Calculated properties

isolated slab with 6 metal-atom layers built from bulk P21/c Hf0.5Zr0.5O2 in the (001) orientation, Hf and Zr in alternate planes, with 2 NH3 taken up on each face per 27 Å² cell by r2SCAN+rVV10 (remark: not checked against measurements; sensitive to the arrangement of H) → mean cation–anion bond length in cation layer 1 (numbered from the higher-vacuum-level side) 2.146 Å, mean cation–anion bond length in cation layer 2 (numbered from the higher-vacuum-level side) 2.133 Å, mean cation–anion bond length in cation layer 3 (numbered from the higher-vacuum-level side) 2.134 Å, mean cation–anion bond length in cation layer 4 (numbered from the higher-vacuum-level side) 2.134 Å, mean cation–anion bond length in cation layer 5 (numbered from the higher-vacuum-level side) 2.133 Å, mean cation–anion bond length in cation layer 6 (numbered from the higher-vacuum-level side) 2.145 Å
amorphous InGaZnO4 cooled from the melt at 270 K/ps, O atom (bonded to 2 Ga and 2 Zn; 2.84 Å from the defect) at an O vacancy holding two H (charge 0; as two H on metals; the missing O was bonded to 3 Zn; nearest metals Zn at 1.6 Å, Zn at 2.1 Å, Zn at 2.3 Å, Zn at 3.1 Å and In at 3.7 Å) by LAK on r2SCAN geometries (remark: such values missed their lab check; a learned potential made the glass) → nuclear quadrupole coupling constant C_Q of ¹⁷O -2.73 MHz
bare Ru(0001), bis(cyclopentadienyl)dimethylhafnium adsorbed on a full inhibitor layer of pyridine (bound by pyridine → pyridine*; 2.5 per nm²), 1.57 nm² cell by optB88-vdW//r2SCAN+rVV10 (remark: not checked against measurements) → adsorption energy of the intact molecule, negative when bound -0.89 eV
CuAl2 (I4/mcm), slip by 1/2[1-11] on (121), between atomic planes 1.17 Å apart by RPBE on r2SCAN geometries (remark: not checked against measurements) → γus (normal and lateral relaxation) 743 mJ/m²
the gas-phase reaction TeH(iPr) → TeH2 + propene by transition-state theory on PBE0-D3(BJ) (remark: not checked against measurements) → log10 of the first-order rate coefficient at the high-pressure limit, in s⁻¹, at 200 °C -6.7, log10 of the first-order rate coefficient at the high-pressure limit, in s⁻¹, at 300 °C -3.0, log10 of the first-order rate coefficient at the high-pressure limit, in s⁻¹, at 400 °C -0.4
MgO in the rock-salt structure with Be occupying 1 of the 16 Mg sites in the cell, (111) film at +2% biaxial strain, space group Cm, pseudocubic axes a ≤ b ≤ c by PBEsol on r2SCAN+rVV10 geometries (remark: this method missed its lab check) → ion-clamped dielectric constant in the a direction 3.21, high-frequency relative permittivity ε∞ in the b direction 3.21, optical permittivity ε∞ along c 3.21
rutile-type TiO2 with 2 Hf substituted for Ti per 8 formula units, one quasi-random cell, stress-free, space group P1, the ideal rutile cell's axes a ≤ b, single domain at 0 K and fixed strain by GGA-PBEsol (remark: the same calculation in r2SCAN+rVV10 missed its lab check; the cell is polar, so this may be a frozen ferroelectric's response; undoped rutile TiO2 comes out much too soft) → orientationally averaged static dielectric constant 89.2, a-axis static dielectric constant 78.3, b-axis static k value 88.6, static dielectric constant along c 101
the gas-phase dissociative ionization e⁻ + MoO2(OMe)2 → MoO(OMe)2⁺ + O + 2 e⁻ by ωB97M-V//ωB97X-D3(BJ) (remark: not checked against measurements) → thermochemical threshold at 0 K 13.62 eV
the gas-phase dissociative ionization e⁻ + ZrOBr2 → ZrOBr + Br⁺ + 2 e⁻ by r2SCAN-D4//ωB97X-D3(BJ) (remark: not checked against measurements) → thermochemical threshold at 0 K 16.21 eV
gas-phase reaction ScCp2(iPr) → ScCp2 + iPr by ωB97M-V//PBE0-D3(BJ) (remark: not checked against measurements) → bond dissociation energy at 298 K (as an enthalpy) 223.0 kJ/mol, reaction free energy at 298 K and 1 bar 159 kJ/mol, reaction free energy at 500 K and 1 bar 117 kJ/mol, reaction free energy at 700 K and 1 bar 77 kJ/mol
dissociative attachment process e + LaBr2 → Br + LaBr⁻ in the gas phase by B2GP-PLYP-D3(BJ)//ωB97X-D3(BJ) (remark: not checked against measurements; spin-contaminated) → thermochemical threshold at 0 K 3.74 eV
Ge(001)-2x1:Br, reaction H2(g) + Br* → H* + HBr(g) (exchange with a surface group; the two bonds swap partners) at a surface Ge atom, 2.56 nm² cell by r2SCAN+rVV10 (remark: not checked against measurements) → surface reaction barrier from the adsorbed reactant, E_act 1.79 eV, transition state energy with respect to the isolated reactants 1.76 eV, activation energy of the reverse reaction starting from the adsorbed products 1.23 eV